{"compound": "*CCCHO → *CHCC + *O over Cu(111)", "method": "harmonic transition-state theory on optB88-vdW//rev-vdW-DF2", "remark": "the same calculation in rev-vdW-DF2 missed its lab check on barriers", "log10 of the forward rate coefficient in s⁻¹ at 200 °C": -4.8, "log10 of the forward rate coefficient in s⁻¹ at 300 °C": -1.9, "log10 of the forward rate coefficient in s⁻¹ at 400 °C": 0.1, "log10 of the site-normalized backward rate constant in s⁻¹ at unit coverages, 300 °C": 5.8}
{"compound": "ZrAl", "space_group": "No. 63", "system": "Zr randomly substituted for Al, 6.2 defects per 100 lattice sites, i.e. 12% of the Al sublattice", "method": "GGA-PBEsol", "shortest Al–Al distance [Å]": 2.58, "closest Al···Zr contact [Å]": 2.76, "shortest Zr–Zr distance [Å]": 2.80}
{"compound": "OH-terminated amorphous HfO2 (6.7 OH nm⁻²)", "system": "H2 adsorbed on a full inhibitor layer of 3-hexyne (bound by hexyne + H* → C6H11*; 2.5 per nm²), lateral cell area 1.19 nm², under 10 Pa of gas", "method": "transition-state theory on rev-vdW-DF2//r²SCAN+rVV10", "remark": "r2SCAN+rVV10 missed its lab check on layers' densities and losses; one patch of a glass that a learned potential made", "log10 of the equilibrium fractional coverage by the intact molecule at 250 °C, ignoring reactions": -8.7}
{"compound": "the reaction Ta((CH3)3CNH)(NH)* → Ta((CH3)3CN)(NH)* + H* on N-terminated ε-TaN(10-11)", "method": "optB88-vdW//rev-vdW-DF2", "remark": "this method puts whole depositions too far uphill", "ΔE_rxn (species adsorbed separately) [eV]": -0.85}
{"compound": "(In + Sb)-doped rutile TiO2 (8-f.u. cell, Ti sites substituted with 1 In and 1 Sb)", "system": "lowest-energy configuration found, relaxed to zero stress, space group Cm", "method": "r²SCAN+rVV10", "remark": "not checked against measurements", "ECoN(Sb)": 6, "maximum displacement d_max of Sb from its ideal site [Å]": 0.05, "average distance from In to its bonded neighbors [Å]": 2.116, "d_min of In bonds [Å]": 2.080, "ECoN(In)": 6, "maximum displacement d_max of In from its ideal site [Å]": 0.03}
{"compound": "bare amorphous InGaZnO4", "system": "C atom (bonded to 3 H and C; C-C 1.52 Å) of intact adsorbed AlMe2(OiPr), coverage 0.86 per nm²", "method": "r²SCAN+rVV10", "remark": "one small patch, and a learned potential made the glass", "length of the C–H bond [Å]": 1.09, "height above the topmost non-hydrogen atom of the adsorbate-free surface [Å]": 1.5}
{"compound": "amorphous indium gallium zinc oxide with an atomic ratio of In:Ga:Zn = 10:1:1", "system": "O atom (neighbours Ga at 1.88 Å (which has 4 O), In at 2.05 Å (5 O), Zn at 2.18 Å (5 O), In at 2.22 Å (6 O)), undefected host, quenched structure no. 4, broadening width 1 eV, energies corrected to reproduce the experimental peak in ZnO", "method": "r²SCAN with half a core hole", "remark": "not checked against measurements; a learned potential made the glass", "O K-edge absorption cross section at the 1st of 2 peaks [Mb]": 0.96, "O K-edge XAS intensity at the top of peak 2 of 2 (as a cross section) [Mb]": 1.12}
{"compound": "bare Ru(0001)", "system": "reaction HfCp2Cl2 → C10H9Cl2Hf* + H* (by C-H scission; HfCp2Cl2 = dichlorobis(cyclopentadienyl)hafnium) at a full inhibitor layer of acetylacetone (enol) (bound by Hacac → C5H7O2* + ½ H2; 2.5 per nm²), 1.57 nm² cell, gas at 10 Pa", "method": "transition-state theory on r²SCAN+rVV10", "remark": "not checked against measurements; an unconfirmed saddle; the inhibitors move aside, over an unknown barrier; with estimated vibrations", "lg(A/s⁻¹) for the forward reaction of the adsorbed reactant, T = 250 °C": 12.2, "log10 of the rate constant from the adsorbed state in s⁻¹ at 250 °C": -2.4}
{"compound": "pseudomorphic Ru on Cu(111)", "method": "RPBE", "remark": "the same calculation in r2SCAN+rVV10 missed its lab check on wetting", "wetting energy per atom for monolayer 1 (relative to unstrained bulk metal, negative if wetting is favorable) [eV]": 0.86, "formation energy per atom of monolayer 2 relative to the unstrained bulk metal [eV]": 0.06, "formation energy per atom of monolayer 3 relative to the unstrained bulk metal [eV]": 0.17, "surface energy change Δγ at 1 ML, with the film metal referenced to its bulk [J m-2]": 2.36, "per-atom atomization energy of the first adsorbed monolayer, to free atoms and the bare substrate [eV]": 5.12, "first-monolayer subsurface energy relative to the surface overlayer, per atom (negative if burial is favoured) [eV]": -0.13}
{"compound": "β-Si3N4(0001) with 6.0 NH2 and 6.0 NH per nm²", "system": "reaction N-Hf(NEtMe)3* + N2H4 → N-Hf(NEtMe)2(NHNH2)* + HNEtMe (co-reactant's ligand exchange; following N-H* + Hf(NEtMe)4 → N-Hf(NEtMe)3* + HNEtMe; the grafted Hf is bonded to one NH and one NH2 of the surface), 1.50 nm² cell", "method": "transition-state theory on HSE06-D3(BJ)//r²SCAN+rVV10", "remark": "r2SCAN+rVV10 missed its lab check on barriers; a higher saddle may lie on the way", "log10 of the rate constant in s⁻¹ from the adsorbed state at 100 °C": 0.2, "log10 of the rate constant in s⁻¹ from the adsorbed state at 200 °C": 2.9, "log10 of the rate constant in s⁻¹ from the adsorbed state at 300 °C": 4.7, "log10 of the rate constant in s⁻¹ from the adsorbed state at 400 °C": 6.0}
{"compound": "interstitial Ag in amorphous As2Se3", "system": "ground-state site in each structural model, averaged over models", "method": "HSE06 on r²SCAN geometries", "remark": "not checked against measurements; a learned potential made the glass; the guest binds to a flaw of the glass in some cells", "transition level ε(+1/-1) measured from the VBM [eV]": 1.00}
{"compound": "Ba5Sn3", "space_group": "I4/mcm", "system": "r2SCAN structure", "method": "HSE06 + Boltzmann transport with a constant relaxation time", "remark": "the same calculation in r2SCAN missed its lab check on Hall coefficients for a constant mean free path; its Fermi surface is small, so slight doping could change this greatly; so anisotropic that a polycrystal's value can lie far from the mean", "ordinary Hall coefficient R_0 at 295 K in a weak field parallel to a (negative for electron-like carriers) [×10⁻¹⁰ m³/C]": -266, "low-field ordinary R_H (295 K, H ∥ c) [×10⁻¹⁰ m³/C]": 277, "orientation-averaged normal Hall coefficient at 295 K (low field, negative for n-type conduction) [×10⁻¹⁰ m³/C]": -84.7}